Within r2SCAN, La3Mg3Pt2In (space group P-62m) is found to have an interband ε2 (3 eV) of 8.8 and an interband ε2 (5 eV) of 6.6.
Pd4CuAs2 (space group P4/mmm) was studied in r2SCAN, where its interband ε2 (3 eV) equals 12 and its interband ε2 (5 eV) equals 5.7.
SrCa2Ir (space group Pnma) was studied in r2SCAN, where its interband ε2 (3 eV) equals 8.6 and its interband ε2 (5 eV) equals 3.1.
Pd8Au2In (space group C2/m) was studied in r2SCAN, where its interband ε2 (3 eV) equals 10 and its interband ε2 (5 eV) equals 5.3.
Within r2SCAN, YZrGa3 (space group Cmcm) is found to have an interband ε2 (0.5 eV) of 36, an interband ε2 (0.75 eV) of 29, an interband ε2 (1 eV) of 26, an interband ε2 (1.25 eV) of 23, an interband ε2 (1.5 eV) of 20 and an interband ε2 (2 eV) of 16.
La9Co2In3 (space group P-3m1) was studied in r2SCAN, where its interband ε2 (0.5 eV) equals 78, its interband ε2 (0.75 eV) equals 44, its interband ε2 (1 eV) equals 41, its interband ε2 (1.25 eV) equals 28, its interband ε2 (1.5 eV) equals 24 and its interband ε2 (2 eV) equals 20.
Within r2SCAN, PdAg (space group C2/m) is found to have an interband ε2 (0.5 eV) of 30, an interband ε2 (0.75 eV) of 28, an interband ε2 (1 eV) of 25, an interband ε2 (1.25 eV) of 22, an interband ε2 (1.5 eV) of 24 and an interband ε2 (2 eV) of 16.
Within r²SCAN+rVV10, SrPtBi2 (space group Cmmm) is found to have an interband ε2 (0.5 eV) of 28, an interband ε2 (0.75 eV) of 25, an interband ε2 (1 eV) of 42, an interband ε2 (1.25 eV) of 28, an interband ε2 (1.5 eV) of 18 and an interband ε2 (2 eV) of 15.
RhCuAg (space group P4/nmm) was studied in r2SCAN, where its interband ε2 (3 eV) equals 10 and its interband ε2 (5 eV) equals 4.0.
Sr2Cu4Ge3Si (space group P-4m2) was studied in r2SCAN, where its interband ε2 (0.5 eV) equals 48, its interband ε2 (0.75 eV) equals 29, its interband ε2 (1 eV) equals 19, its interband ε2 (1.25 eV) equals 21, its interband ε2 (1.5 eV) equals 16 and its interband ε2 (2 eV) equals 7.9.
Y2ScRh4Ge3 (space group P-4m2) was studied in r2SCAN, where its interband ε2 (3 eV) equals 12 and its interband ε2 (5 eV) equals 7.8.
CaIrGe (space group P21/c) was studied in r2SCAN, where its interband ε2 (3 eV) equals 13 and its interband ε2 (5 eV) equals 6.2.
In4PbBi3 (space group I4/mcm) was studied in r²SCAN+rVV10, where its interband ε2 (0.5 eV) equals 151, its interband ε2 (0.75 eV) equals 130, its interband ε2 (1 eV) equals 103, its interband ε2 (1.25 eV) equals 77, its interband ε2 (1.5 eV) equals 59 and its interband ε2 (2 eV) equals 30.
LaInAs (space group P4/nmm) was studied in r²SCAN+rVV10, where its interband ε2 (0.5 eV) equals 11, its interband ε2 (0.75 eV) equals 13, its interband ε2 (1 eV) equals 13, its interband ε2 (1.25 eV) equals 14, its interband ε2 (1.5 eV) equals 7.0 and its interband ε2 (2 eV) equals 7.1.
Ba3Cu4Al4 (space group I-43m) was studied in r2SCAN, where its interband ε2 (3 eV) equals 12 and its interband ε2 (5 eV) equals 3.5.
SrCo3Ga2 (space group P6/mmm) was studied in r2SCAN, where its interband ε2 (0.5 eV) equals 37, its interband ε2 (0.75 eV) equals 39, its interband ε2 (1 eV) equals 33, its interband ε2 (1.25 eV) equals 27, its interband ε2 (1.5 eV) equals 19 and its interband ε2 (2 eV) equals 13.
SrAgIn3 (space group I4mm) was studied in r2SCAN, where its interband ε2 (3 eV) equals 14 and its interband ε2 (5 eV) equals 3.0.
Within r2SCAN, BaMg2PtGa (space group P4/mmm) is found to have an interband ε2 (0.5 eV) of 15, an interband ε2 (0.75 eV) of 11, an interband ε2 (1 eV) of 13, an interband ε2 (1.25 eV) of 16, an interband ε2 (1.5 eV) of 15 and an interband ε2 (2 eV) of 17.
Within r2SCAN, Ba2Ag5Ga4 (space group Fmmm) is found to have an interband ε2 (3 eV) of 9.7 and an interband ε2 (5 eV) of 4.3.
Within r2SCAN, α-diplatinum silicide is found to have an interband ε2 (0.5 eV) of 10, an interband ε2 (0.75 eV) of 10, an interband ε2 (1 eV) of 16, an interband ε2 (1.25 eV) of 19, an interband ε2 (1.5 eV) of 18 and an interband ε2 (2 eV) of 17.
rock-salt InAs (space group Fm-3m) was studied in r2SCAN, where its interband ε2 (3 eV) equals 27 and its interband ε2 (5 eV) equals 4.3.
Within r2SCAN, Sr3Pd7Au2 (space group R-3m) is found to have an interband ε2 (0.5 eV) of 31, an interband ε2 (0.75 eV) of 22, an interband ε2 (1 eV) of 26, an interband ε2 (1.25 eV) of 40, an interband ε2 (1.5 eV) of 33 and an interband ε2 (2 eV) of 20.
Within r2SCAN, Ba2PdPt (space group P21/m) is found to have an interband ε2 (3 eV) of 12 and an interband ε2 (5 eV) of 5.0.
Ca3Pd5Ga2 (space group P4/mbm) was studied in r2SCAN, where its interband ε2 (0.5 eV) equals 65, its interband ε2 (0.75 eV) equals 51, its interband ε2 (1 eV) equals 45, its interband ε2 (1.25 eV) equals 26, its interband ε2 (1.5 eV) equals 14 and its interband ε2 (2 eV) equals 10.
Within r2SCAN, ScAgAu2 (space group Pmmn) is found to have an interband ε2 (0.5 eV) of 85, an interband ε2 (0.75 eV) of 45, an interband ε2 (1 eV) of 28, an interband ε2 (1.25 eV) of 20, an interband ε2 (1.5 eV) of 15 and an interband ε2 (2 eV) of 11.
Within r2SCAN, Ca2YScS4 (space group P2/m) is found to have an interband ε2 (3 eV) of 0.58 and an interband ε2 (5 eV) of 4.1.
Rh4IrPt7 (space group P-3m1) was studied in r2SCAN, where its interband ε2 (3 eV) equals 12 and its interband ε2 (5 eV) equals 4.3.
LaAg3Si2 (space group C2/m) was studied in r2SCAN, where its interband ε2 (0.5 eV) equals 61, its interband ε2 (0.75 eV) equals 33, its interband ε2 (1 eV) equals 26, its interband ε2 (1.25 eV) equals 22, its interband ε2 (1.5 eV) equals 18 and its interband ε2 (2 eV) equals 15.
Within r2SCAN, γ-iron disilicide is found to have an interband ε2 (0.5 eV) of 58, an interband ε2 (0.75 eV) of 41, an interband ε2 (1 eV) of 44, an interband ε2 (1.25 eV) of 38, an interband ε2 (1.5 eV) of 17 and an interband ε2 (2 eV) of 7.0.
Within r2SCAN, HfZn8 (space group I4/mmm) is found to have an interband ε2 (0.5 eV) of 70, an interband ε2 (0.75 eV) of 38, an interband ε2 (1 eV) of 40, an interband ε2 (1.25 eV) of 50, an interband ε2 (1.5 eV) of 42 and an interband ε2 (2 eV) of 31.
Within r²SCAN+rVV10, Ag2PtBr5 (space group Cmcm) is found to have an interband ε2 (0.5 eV) of 0.06, an interband ε2 (0.75 eV) of 0.29, an interband ε2 (1 eV) of 0.50, an interband ε2 (1.25 eV) of 0.57, an interband ε2 (1.5 eV) of 0.89 and an interband ε2 (2 eV) of 1.8.
Within r²SCAN+U, Sr2CuRuO6 (space group I4/m) is found to have an interband ε2 (0.5 eV) of 3.4, an interband ε2 (0.75 eV) of 1.5, an interband ε2 (1 eV) of 0.97, an interband ε2 (1.25 eV) of 3.2, an interband ε2 (1.5 eV) of 5.1 and an interband ε2 (2 eV) of 5.8.